Relaxed structures from a DFT study of As on Al's site at the As core of the 30° Shockley partial in AlAs (F-43m)

They can include metastable forms and reference structures, such as a clean host or a free molecule. Learned potentials proposed many of the starting structures, and made any amorphous part.

The defect in the dipole's cell (Al287As289, charge +2), relaxed in r2SCAN:
576
Lattice="21.4726 -19.6914 0.9582 20.3661 19.6914 -0.876 0 0 16.0645" pbc="T T T"
As 12.514 9.414 -0.375
Al 14.85 10.223 -0.254
Al 28.768 10.251 -0.301
As 17.22 6.148 -0.204
As 24.186 6.139 -0.164
Al 19.543 6.959 -0.168
Al 26.491 6.965 -0.22
As 19.517 9.417 -0.183
As 26.465 9.417 -0.224
Al 21.837 10.234 -0.174
As 14.875 12.691 -0.232
Al 17.21 13.504 -0.153
Al 24.159 13.515 -0.162
As 21.946 2.859 -0.085
Al 17.29 3.693 -0.139
Al 24.249 3.684 -0.107
As 21.843 12.695 -0.138
As 17.271 15.969 -0.065
As 24.193 15.98 -0.077
As 13.029 -0.453 0.046
Al 22.078 0.404 0.041
Al 19.608 16.804 -0.035
Al 13.02 -2.913 0.236
Al 26.914 -2.875 0.236
As 29.34 -6.965 0.388
Al 10.75 -6.301 0.446
As 10.787 -3.896 0.415
As 31.686 -3.616 0.378
Al 31.667 -6.115 0.48
As 8.404 -6.997 0.609
Al 6.142 -2.898 0.76
Al 34.048 -2.904 0.784
As 6.245 -0.39 0.945
Al 3.955 0.457 1.045
As 34.319 -0.432 1.11
As 41.26 -0.423 1.077
Al 38.969 0.42 1.126
As 4.221 2.898 1.222
Al 6.581 3.657 1.254
As 9.608 -0.593 1.43
Al 34.602 3.787 1.435
As 6.658 6.12 1.382
Al 32.254 0.671 1.528
As 34.593 6.22 1.496
Al 9.003 6.913 1.549
As 32.276 3.046 1.646
Al 11.344 10.243 1.612
As 11.444 2.798 1.658
As 13.705 6.132 1.706
Al 29.951 7.016 1.669
As 29.943 9.457 1.686
Al 13.763 3.672 1.779
Al 27.693 3.712 1.83
As 20.708 6.139 1.848
As 27.659 6.162 1.785
Al 16.036 6.951 1.791
Al 23.021 6.959 1.841
As 16.02 9.413 1.767
As 22.996 9.416 1.83
Al 18.348 10.226 1.823
Al 25.309 10.238 1.792
As 25.31 12.696 1.828
As 18.46 2.865 1.891
As 25.412 2.861 1.909
Al 20.774 3.683 1.909
As 18.363 12.688 1.856
Al 20.687 13.508 1.879
Al 11.776 0.363 1.959
Al 18.611 0.412 2.049
Al 25.571 0.409 2.034
As 20.734 15.969 1.966
Al 23.054 16.805 1.955
As 16.31 -0.411 2.082
As 23.272 -0.421 2.054
As 30.192 -0.411 2.054
As 18.758 -16.812 2.199
Al 21.079 -15.979 2.168
As 21.143 -13.521 2.244
Al 21.144 -6.145 2.246
As 21.087 -3.688 2.176
Al 16.438 -2.867 2.191
Al 23.402 -2.877 2.188
Al 16.543 -12.673 2.296
Al 23.467 -12.7 2.255
As 16.536 -10.224 2.321
As 23.493 -10.241 2.282
Al 18.851 -9.412 2.278
Al 25.824 -9.437 2.33
As 18.828 -6.958 2.257
As 25.82 -6.971 2.3
Al 14.183 -6.153 2.331
As 14.137 -3.696 2.275
As 28.117 -3.686 2.285
Al 9.585 -2.928 2.311
Al 30.449 -2.877 2.339
Al 28.148 -6.158 2.373
As 30.494 -10.296 2.472
Al 11.895 -9.437 2.457
As 11.882 -6.992 2.482
As 32.834 -6.962 2.521
Al 7.25 -6.167 2.631
Al 35.177 -6.179 2.725
As 7.287 -3.706 2.721
As 35.226 -3.703 2.806
Al 37.583 -2.895 2.902
As 2.812 -0.421 3.013
As 7.623 0.268 2.981
Al 0.527 0.424 3.04
As 37.758 -0.427 3.103
Al 35.495 0.466 3.155
As 7.761 2.807 3.282
As 35.67 2.907 3.43
Al 33.441 7.005 3.531
Al 10.192 3.542 3.607
As 10.163 6.037 3.588
As 12.505 9.396 3.643
Al 31.083 3.801 3.68
As 31.118 6.229 3.666
Al 12.501 6.914 3.692
Al 28.777 10.26 3.704
As 14.943 2.855 3.825
As 17.21 6.132 3.813
As 24.188 6.143 3.849
Al 19.535 6.949 3.85
Al 26.49 6.975 3.796
As 19.513 9.408 3.833
As 26.471 9.428 3.79
Al 14.84 10.22 3.763
Al 21.833 10.227 3.842
As 14.861 12.693 3.787
As 21.946 2.859 3.926
As 28.841 2.895 3.853
Al 17.274 3.674 3.881
Al 24.245 3.688 3.907
As 21.841 12.687 3.877
Al 17.198 13.502 3.863
Al 24.157 13.51 3.851
As 24.196 15.972 3.936
As 19.8 -0.419 4.049
Al 15.068 0.406 4.049
Al 22.095 0.406 4.042
Al 28.993 0.459 4.034
As 17.247 15.968 3.952
Al 19.582 16.801 3.982
As 12.725 -0.427 4.132
As 26.728 -0.427 4.073
As 22.208 -16.808 4.175
Al 17.628 -15.97 4.222
Al 24.536 -15.968 4.194
As 17.61 -3.694 4.195
As 24.586 -3.697 4.218
Al 19.915 -2.873 4.173
As 17.672 -13.514 4.293
As 24.618 -13.515 4.269
Al 19.992 -12.694 4.259
Al 26.959 -12.727 4.335
As 20.005 -10.237 4.284
Al 15.378 -9.421 4.34
Al 22.326 -9.423 4.286
As 15.356 -6.971 4.323
As 22.312 -6.964 4.263
Al 24.636 -6.159 4.294
Al 17.665 -6.149 4.266
Al 12.954 -2.876 4.27
Al 26.906 -2.884 4.262
As 13.07 -10.251 4.43
As 26.993 -10.259 4.351
As 29.336 -6.969 4.407
As 10.633 -3.624 4.444
As 31.684 -3.628 4.416
Al 29.327 -9.45 4.456
Al 10.687 -6.117 4.465
Al 31.666 -6.128 4.503
As 8.399 -6.981 4.615
Al 6.138 -2.874 4.768
Al 34.044 -2.896 4.814
As 6.189 -0.413 5.021
Al 3.925 0.441 5.046
As 34.293 -0.42 5.136
As 41.179 -0.423 5.099
Al 38.892 0.422 5.149
As 4.212 2.884 5.241
Al 6.571 3.645 5.318
As 6.652 6.115 5.384
Al 34.593 3.782 5.479
As 34.59 6.215 5.526
Al 8.997 6.908 5.564
Al 11.341 10.241 5.629
Al 32.24 0.671 5.674
As 11.391 2.778 5.706
As 32.264 3.05 5.684
As 13.689 6.112 5.728
Al 29.944 7.021 5.689
As 29.939 9.461 5.693
Al 13.74 3.646 5.804
As 27.652 6.165 5.799
Al 16.026 6.938 5.805
As 16.013 9.403 5.779
As 22.99 9.406 5.846
Al 18.343 10.219 5.836
Al 25.302 10.222 5.81
As 25.293 12.674 5.846
As 18.464 2.86 5.904
As 25.399 2.861 5.923
Al 20.777 3.678 5.925
Al 27.677 3.717 5.864
As 20.707 6.133 5.863
Al 23.02 6.951 5.858
As 18.358 12.682 5.867
Al 20.682 13.504 5.89
As 16.322 -0.422 6.026
Al 18.62 0.407 6.028
As 20.726 15.965 5.972
Al 23.042 16.805 5.959
As 23.242 -0.427 6.068
As 30.166 -0.422 6.079
Al 25.53 0.407 6.055
As 18.735 -16.813 6.221
Al 21.058 -15.977 6.191
As 21.081 -3.694 6.195
Al 16.44 -2.876 6.189
Al 23.394 -2.882 6.206
Al 11.642 0.373 6.23
As 21.133 -13.52 6.263
Al 16.54 -12.676 6.318
Al 23.458 -12.697 6.278
As 16.534 -10.228 6.342
As 23.488 -10.239 6.299
Al 18.85 -9.416 6.298
Al 25.82 -9.439 6.348
As 18.825 -6.962 6.277
As 25.815 -6.974 6.318
Al 14.187 -6.168 6.33
Al 21.141 -6.15 6.265
As 14.143 -3.714 6.253
As 28.108 -3.69 6.307
Al 11.893 -9.443 6.434
As 11.881 -6.998 6.416
Al 28.143 -6.163 6.394
Al 30.44 -2.885 6.377
As 30.492 -10.3 6.485
As 32.832 -6.965 6.543
Al 7.234 -6.21 6.647
Al 9.535 -3.003 6.596
Al 35.171 -6.166 6.746
As 7.23 -3.766 6.738
As 35.211 -3.689 6.84
Al 37.57 -2.889 6.926
As 2.765 -0.421 7.01
Al 0.494 0.426 7.04
Al 7.321 0.437 7.04
As 37.718 -0.422 7.142
As 9.515 -0.601 7.242
Al 35.436 0.451 7.254
As 7.768 2.852 7.333
As 35.654 2.898 7.468
Al 10.162 3.6 7.639
As 10.169 6.078 7.61
Al 33.427 7.021 7.555
Al 31.075 3.81 7.726
As 31.105 6.241 7.681
Al 12.505 6.931 7.711
As 12.51 9.408 7.66
Al 28.768 10.239 7.721
As 14.967 2.854 7.837
As 17.216 6.139 7.826
Al 26.488 6.961 7.821
As 19.512 9.409 7.848
As 26.463 9.412 7.808
Al 14.845 10.224 7.776
As 14.869 12.693 7.796
As 21.945 2.855 7.947
As 28.831 2.892 7.863
Al 17.287 3.684 7.892
Al 24.246 3.68 7.934
As 24.184 6.134 7.868
Al 19.539 6.951 7.864
Al 21.831 10.224 7.858
As 21.832 12.683 7.891
Al 17.204 13.504 7.876
Al 24.146 13.5 7.866
As 24.165 15.958 7.946
Al 15.238 0.411 8.044
Al 28.947 0.448 8.04
As 17.26 15.968 7.961
Al 19.593 16.803 7.997
As 12.99 -0.469 8.109
As 19.771 -0.417 8.065
As 26.685 -0.428 8.071
Al 22.075 0.4 8.064
As 22.199 -16.808 8.188
Al 17.607 -15.975 8.248
Al 24.531 -15.973 8.212
As 17.598 -3.691 8.209
As 24.577 -3.702 8.234
Al 19.906 -2.872 8.188
As 17.667 -13.519 8.314
As 24.616 -13.518 8.285
Al 19.985 -12.698 8.281
Al 26.959 -12.733 8.35
As 20.003 -10.241 8.303
Al 22.323 -9.426 8.305
As 15.345 -6.967 8.339
As 22.309 -6.968 8.28
Al 24.631 -6.162 8.311
Al 17.657 -6.147 8.281
Al 13.019 -2.93 8.281
Al 26.893 -2.881 8.281
As 26.993 -10.264 8.365
As 13.052 -10.225 8.442
Al 15.369 -9.419 8.357
As 29.336 -6.971 8.425
As 31.688 -3.624 8.439
Al 29.327 -9.452 8.471
Al 10.746 -6.307 8.475
Al 31.664 -6.118 8.521
As 10.778 -3.897 8.46
As 8.403 -7.013 8.628
Al 6.1 -2.905 8.764
Al 34.041 -2.83 8.851
As 6.126 -0.438 8.96
Al 3.888 0.446 9.033
As 41.212 -0.424 9.123
As 34.177 -0.37 9.208
Al 38.926 0.418 9.156
As 4.225 2.889 9.252
Al 6.59 3.682 9.33
As 6.65 6.142 9.417
Al 34.537 3.769 9.507
As 34.584 6.209 9.539
Al 8.999 6.925 9.589
Al 11.345 10.25 9.647
As 11.443 2.814 9.688
As 32.231 3.029 9.683
As 13.708 6.134 9.739
Al 29.942 7.028 9.709
As 29.937 9.466 9.716
As 9.592 -0.619 9.783
Al 13.768 3.674 9.81
As 27.657 6.153 9.821
Al 16.039 6.952 9.821
As 16.021 9.414 9.795
Al 25.305 10.225 9.826
As 18.464 2.862 9.922
As 25.414 2.859 9.947
Al 20.778 3.679 9.944
Al 27.704 3.699 9.898
As 20.708 6.135 9.88
Al 23.022 6.953 9.876
As 22.992 9.409 9.862
Al 18.349 10.227 9.853
As 18.363 12.689 9.885
As 25.299 12.679 9.857
Al 20.687 13.509 9.909
As 30.072 -0.438 10.016
Al 11.792 0.395 10.039
As 20.736 15.97 9.992
Al 23.056 16.806 9.981
As 16.33 -0.418 10.096
As 23.25 -0.426 10.085
Al 18.627 0.41 10.073
Al 25.543 0.405 10.079
As 18.74 -16.814 10.234
Al 21.059 -15.978 10.208
As 21.081 -3.693 10.207
Al 16.45 -2.874 10.219
Al 23.394 -2.881 10.222
As 21.135 -13.521 10.281
Al 16.53 -12.68 10.335
Al 23.46 -12.702 10.298
As 23.487 -10.244 10.318
Al 18.847 -9.417 10.313
As 18.824 -6.963 10.289
As 25.809 -6.981 10.333
Al 21.14 -6.149 10.279
As 14.155 -3.715 10.302
As 28.09 -3.704 10.321
Al 32.199 0.677 10.341
As 16.532 -10.23 10.354
Al 25.817 -9.443 10.363
Al 14.191 -6.17 10.36
Al 28.134 -6.166 10.408
Al 9.567 -3.027 10.392
Al 30.406 -2.852 10.367
As 30.494 -10.287 10.505
Al 11.898 -9.453 10.483
As 11.893 -7.015 10.496
As 32.838 -6.958 10.557
Al 7.243 -6.205 10.653
As 7.257 -3.756 10.717
Al 35.18 -6.168 10.754
As 35.237 -3.7 10.834
Al 7.5 0.402 10.823
Al 37.592 -2.889 10.937
As 2.819 -0.422 11.044
As 37.797 -0.431 11.147
Al 0.534 0.424 11.071
Al 35.508 0.388 11.208
As 7.825 2.817 11.314
As 35.658 2.863 11.464
Al 10.2 3.588 11.636
As 10.184 6.071 11.621
Al 33.432 7.01 11.567
Al 31.133 3.841 11.726
As 31.102 6.268 11.705
Al 12.514 6.934 11.726
As 12.515 9.412 11.675
Al 28.775 10.256 11.742
As 17.216 6.138 11.844
Al 26.495 6.969 11.833
As 26.47 9.423 11.825
Al 14.85 10.227 11.792
As 14.872 12.695 11.812
As 14.957 2.858 11.854
As 28.887 2.865 11.885
Al 17.284 3.679 11.912
Al 24.252 3.684 11.947
As 24.191 6.14 11.885
Al 19.54 6.953 11.881
As 19.516 9.413 11.864
Al 21.836 10.232 11.874
As 21.846 12.693 11.907
Al 17.207 13.506 11.896
Al 24.164 13.514 11.881
As 21.951 2.86 11.964
As 17.266 15.969 11.983
As 24.216 15.978 11.958
Al 19.6 16.803 12.016
As 12.81 -0.442 12.135
As 19.809 -0.417 12.082
As 26.697 -0.426 12.112
Al 15.127 0.409 12.07
Al 22.103 0.406 12.085
Al 28.989 0.393 12.059
As 22.214 -16.808 12.202
Al 24.548 -15.98 12.224
As 17.617 -3.695 12.228
Al 19.92 -2.872 12.207
Al 17.597 -15.982 12.256
As 17.667 -13.522 12.328
As 24.623 -13.521 12.304
Al 19.984 -12.698 12.296
As 20.001 -10.239 12.32
Al 22.322 -9.424 12.322
As 22.306 -6.966 12.298
Al 24.63 -6.161 12.328
Al 17.668 -6.149 12.298
As 24.574 -3.702 12.252
Al 12.979 -2.896 12.293
Al 26.89 -2.878 12.295
Al 26.96 -12.716 12.374
As 26.995 -10.25 12.385
Al 15.38 -9.422 12.374
As 15.361 -6.973 12.357
As 29.343 -6.958 12.437
As 31.702 -3.597 12.429
As 13.072 -10.247 12.464
Al 29.33 -9.438 12.489
Al 10.706 -6.177 12.488
Al 31.67 -6.095 12.528
As 10.678 -3.707 12.461
As 8.398 -6.987 12.65
Al 6.173 -2.894 12.773
Al 34.081 -2.865 12.843
As 6.408 -0.429 12.903
Al 32.282 0.677 12.941
Al 4.083 0.419 13.008
As 41.236 -0.425 13.147
As 34.416 -0.447 13.244
Al 38.947 0.418 13.18
As 4.264 2.875 13.256
Al 6.623 3.662 13.318
As 6.666 6.128 13.419
Al 34.572 3.778 13.491
As 34.597 6.217 13.554
Al 9.008 6.924 13.596
As 11.422 2.799 13.72
As 32.288 3.008 13.699
Al 29.943 7.033 13.726
As 29.937 9.471 13.739
Al 11.346 10.253 13.658
Al 13.758 3.662 13.833
As 13.705 6.126 13.758
As 27.659 6.155 13.834
Al 16.037 6.95 13.837
As 16.022 9.413 13.811
Al 25.304 10.227 13.842
As 18.469 2.866 13.938
Al 27.709 3.699 13.871
As 20.71 6.139 13.896
Al 23.023 6.956 13.89
As 22.993 9.411 13.879
Al 18.352 10.229 13.869
As 18.37 12.692 13.901
As 25.297 12.681 13.879
Al 20.696 13.514 13.924
As 25.418 2.861 13.961
Al 20.78 3.683 13.958
As 20.755 15.977 14.007
Al 23.081 16.814 13.989
As 16.352 -0.419 14.059
As 23.254 -0.422 14.119
As 30.299 -0.359 14.064
Al 18.641 0.413 14.064
Al 25.548 0.407 14.102
As 18.748 -16.812 14.243
Al 21.068 -15.98 14.218
As 21.083 -3.688 14.233
Al 16.45 -2.873 14.221
Al 23.397 -2.878 14.242
Al 11.735 0.389 14.18
As 21.14 -13.521 14.295
Al 16.54 -12.671 14.348
Al 23.464 -12.697 14.309
As 23.492 -10.238 14.332
Al 18.85 -9.411 14.332
As 18.825 -6.957 14.313
As 25.821 -6.967 14.35
Al 21.141 -6.145 14.3
As 14.156 -3.716 14.286
As 28.124 -3.677 14.327
As 16.536 -10.222 14.377
Al 25.823 -9.432 14.382
Al 14.192 -6.168 14.363
Al 28.15 -6.147 14.419
Al 30.444 -2.808 14.362
As 30.498 -10.288 14.517
Al 11.897 -9.449 14.471
As 11.891 -7.011 14.458
As 32.837 -6.954 14.566
Al 9.57 -3.06 14.566
Al 7.239 -6.205 14.686
Al 35.183 -6.181 14.774
As 7.244 -3.756 14.771
As 35.24 -3.715 14.857
Al 37.592 -2.892 14.957
As 9.65 -0.656 14.999
As 2.918 -0.412 15.02
Al 7.476 0.419 15.008
Al 0.598 0.419 15.066
As 37.809 -0.432 15.183
Al 35.549 0.451 15.219
As 7.807 2.844 15.342
As 35.685 2.899 15.472
As 10.181 6.078 15.637
Al 33.434 7.029 15.573
Al 10.192 3.598 15.665
Al 31.112 3.799 15.686
As 31.118 6.233 15.712
Al 12.512 6.937 15.74
As 14.974 2.863 15.87
As 28.864 2.896 15.895
Al 29.044 0.452 16.012
As 19.772 -0.412 16.111
As 26.762 -0.418 16.114
Al 15.264 0.42 16.072
As 22.226 -16.811 16.212
Al 24.556 -15.982 16.22
As 17.596 -3.684 16.249
Al 19.906 -2.867 16.225
Al 17.63 -15.971 16.27
As 17.677 -13.514 16.341
As 24.629 -13.525 16.311
Al 19.994 -12.693 16.309
As 20.009 -10.235 16.334
Al 22.329 -9.419 16.336
As 22.316 -6.961 16.313
Al 24.64 -6.153 16.342
Al 17.656 -6.14 16.317
As 24.593 -3.692 16.267
Al 26.97 -12.733 16.38
As 26.998 -10.262 16.399
Al 15.37 -9.41 16.391
As 15.343 -6.958 16.379
As 13.053 -10.217 16.483
Al 29.33 -9.447 16.503
